DFT results

DFT (PBEsol) run on ScGaS2Se (P2/m) finished: lowest optical phonon at the zone centre (negative if imaginary) = 54.93 cm⁻¹
DFT (PBE) run on ordered Mg₀.₅Zn₀.₅O (P4̄m2), biaxially strained by -1% in the (001) plane finished: lowest optical phonon at the zone centre (negative if imaginary) = 175.9 cm⁻¹, mean electronic relative permittivity = 3.755
PET-MAD-S 1.6+D3(BJ) (machine-learned potential) run on AlBN₂ (P6̄m2), under an applied pressure of 3 GPa finished: lowest optical phonon at the zone centre (negative if imaginary) = -292.1 cm⁻¹
MACE-MPA-0 (machine-learned potential) run on N₂NbZr (P6̄m2), biaxially strained by -1% in the (0001) plane finished: lowest optical phonon at the zone centre (negative if imaginary) = 175.4 cm⁻¹
DFT (PBEsol) run on O₅Ta₂ (Pmmn) finished: lowest optical phonon at the zone centre (negative if imaginary) = 15.37 cm⁻¹, mean electronic relative permittivity = 5.486, long-wavelength refractive index (mean over directions) = 2.342 [lab value: O5Ta2 (phase not stated): electronic permittivity 4.84 (from refractive index squared), refractive index 2.27 (at 488 nm)]
MACE-MPA-0 (machine-learned potential) run on AgSbSeTe (P3m1), biaxially strained by -2% in the (0001) plane finished: lowest optical phonon at the zone centre (negative if imaginary) = 48.78 cm⁻¹
PET-OMAD-S (machine-learned potential) run on O₆RbW₂ (Fm3̄m) finished: lowest optical phonon at the zone centre (negative if imaginary) = 164.6 cm⁻¹
DFT (PBE) run on hexagonal close-packed Na finished: lowest optical phonon at the zone centre (negative if imaginary) = 54.83 cm⁻¹
MACE-MPA-0 (machine-learned potential) run on Pb₂Se₂SnTe (Immm) finished: lowest optical phonon at the zone centre (negative if imaginary) = -35.94 cm⁻¹
DFT (r2SCAN) run on ordered Al₀.₅Ga₀.₅N (P3m1), biaxially strained by -3% in the (112̄0) plane finished: lowest optical phonon at the zone centre (negative if imaginary) = 188.2 cm⁻¹
AM05 run on CuPt-ordered Ga2PAs (R3m), +2% biaxial strain in the (0001) plane finished: lowest optical phonon at the zone centre (negative if imaginary) = 71.53 cm⁻¹
MACE-MPA-0 (machine-learned potential) run on HfMoO₈Ti₂ (Imm2) finished: lowest optical phonon at the zone centre (negative if imaginary) = -84.41 cm⁻¹
DFT (PBE) run on PtSi (P4/nmm) finished: lowest optical phonon at the zone centre (negative if imaginary) = 92.22 cm⁻¹
DFT (PBEsol) run on Pb₂Th (P4/nmm) finished: lowest optical phonon at the zone centre (negative if imaginary) = 32.60 cm⁻¹
DFT (PBEsol) run on thortveitite-type Mg2As2O7 (C2/m), +0.8% uniaxial strain along [100] finished: lowest optical phonon at the zone centre (negative if imaginary) = -90.63 cm⁻¹, mean electronic relative permittivity = 3.248, long-wavelength refractive index (mean over directions) = 1.802
PET-MAD-S 1.6 (machine-learned potential) run on ordered Cd₀.₅Zn₀.₅Se₀.₅Te₀.₅ (P3m1), uniaxial strain ∥ [11̄00]: -4.5%, transverse dimensions constant finished: lowest optical phonon at the zone centre (negative if imaginary) = 35.95 cm⁻¹
PET-OMat-S (machine-learned potential) run on AlAu₅ (R32) finished: lowest optical phonon at the zone centre (negative if imaginary) = 16.84 cm⁻¹
BLYP run on wurtzite HgS, -1.2% [112̄0] uniaxial strain finished: lowest optical phonon at the zone centre (negative if imaginary) = 26.30 cm⁻¹
PET-OMAD-S (machine-learned potential) run on AuPdIn (F-43m) finished: lowest optical phonon at the zone centre (negative if imaginary) = 115.3 cm⁻¹
GFN1-xTB (tight binding) run on Co₃PtSi₄ (R3) finished: lowest optical phonon at the zone centre (negative if imaginary) = 92.55 cm⁻¹
DFT (PBE) run on ordered AlP₀.₅As₀.₅ (R3m), constrained to the Ga₂PAs lattice finished: lowest optical phonon at the zone centre (negative if imaginary) = 90.80 cm⁻¹, mean electronic relative permittivity = 8.809, long-wavelength refractive index (mean over directions) = 2.968, birefringence (extraordinary less ordinary index) = -0.002
PBE+D3(BJ) run on cubic BiLi₃ (Fm3̄m), -1.5% [111] uniaxial strain finished: lowest optical phonon at the zone centre (negative if imaginary) = 200.6 cm⁻¹
DFT (PBEsol) run on Rh2P (Fm-3m) finished: lowest optical phonon at the zone centre (negative if imaginary) = 252.9 cm⁻¹
DFT (PBEsol) run on α-Ti, uniaxial strain ∥ [0001]: +2.25%, transverse dimensions constant finished: lowest optical phonon at the zone centre (negative if imaginary) = 125.6 cm⁻¹
DFT (PBEsol) run on ordered Cd₀.₂₅Zn₀.₇₅S₀.₇₅Se₀.₂₅ (Pm), biaxially strained by +0.5% in the (001) plane finished: lowest optical phonon at the zone centre (negative if imaginary) = 44.33 cm⁻¹, mean electronic relative permittivity = 6.399, long-wavelength refractive index (mean over directions) = 2.530
MACE-MPA-0 (machine-learned potential) run on CuOSSc (Pmm2) finished: lowest optical phonon at the zone centre (negative if imaginary) = 103.0 cm⁻¹
PET-MAD-S 1.6+D3(BJ) (machine-learned potential) run on MgCdZn2Se4 (Pm) finished: lowest optical phonon at the zone centre (negative if imaginary) = 39.73 cm⁻¹
SevenNet-0 (machine-learned potential) run on GaO₄V (P4̄2₁m) finished: lowest optical phonon at the zone centre (negative if imaginary) = -105.8 cm⁻¹
GFN1-xTB (tight binding) run on CoGeNi₃Si₃ (Pm) (remark: doubtful: it relaxed to a cell whose proportions differ from the given one's by over 8%) finished: lowest optical phonon at the zone centre (negative if imaginary) = 97.14 cm⁻¹
PET-MAD-S 1.6 (machine-learned potential) run on rock-salt NaCl (Fm-3m), +1% uniaxial strain along [001] finished: lowest optical phonon at the zone centre (negative if imaginary) = 158.4 cm⁻¹
DFT (PBE) run on AsClGaLi (I2₁2₁2₁), under an applied pressure of 1.5 GPa finished: lowest optical phonon at the zone centre (negative if imaginary) = 70.48 cm⁻¹
DFT (PBE) run on ordered Sc₀.₅In₀.₅N (R3̄m), under an applied pressure of 4 GPa finished: lowest optical phonon at the zone centre (negative if imaginary) = 133.0 cm⁻¹, mean electronic relative permittivity = 9.086, long-wavelength refractive index (mean over directions) = 3.014, birefringence (extraordinary less ordinary index) = -0.074